Calculated properties

CoRb2I4 in #11, neutral Rb vacancy defect (Vac_{Rb}) (11-fold site), 28-site supercell by PBEsol+SOC (remark: doubtful: the moment doesn't fit the electron count, so bands are partly filled on this k-mesh) -> total magnetization of the cell 12.78 Bohr magnetons, largest on-site spin moment 2.324 Bohr magnetons, largest absolute orbital contribution to an atom's magnetic moment 0.196 Bohr magnetons
AlGaIn6P8 in #160, neutral In vacancy defect (Vac_{In}) (site 5 of 6), 48-site supercell by HSE06 (remark: doubtful) -> calculated largest eigenvalue gap in the neighborhood of the Fermi level 0.525 eV
Ti6ZrGe4 in #166 by PBEsol -> formation energy -0.69 eV atom⁻¹
Ta4CuTe4Se4 in I-4m2, neutral Te vacancy, 26-atom cell, from the pure elements by PET-OMat-S (machine-learned potential) -> formation enthalpy 1.78 eV
In3Pd4CaSr2 in #21, Ba atom occupying a Sr lattice site (Ba_{Sr}), 1 in every 6 substituted by TM -> near-Fermi-level density of states (DOS, window half-width ≈ 0.4 eV) 0.565 states/eV per atom
PbF3, (001) surface slab, t ≈ 9 Å, outermost F atoms replaced with Br by HISS -> electron affinity (EA) 4.96 eV
Sr3BaS4 in #123 by HISS -> CBM effective mass 0.43 m0
Ag3Pd3CaSr2Ba3 in #5 by r²SCAN -> near-Fermi-level density of states (DOS, window half-width ≈ 0.4 eV) 0.483 states/eV per atom, Voigt–Reuss–Hill shear modulus 15.40 GPa, isotropic Young's modulus in the Voigt–Reuss–Hill (VRH) scheme 39.97 GPa, E_mix (ref. BaSrPdAg and BaCaPdAg, both Amm2) 1.186 meV per atom, Voigt-Reuss-Hill Poisson ratio ν_VRH 0.297, polycrystalline longitudinal elastic wave velocity vl 3.047 km/s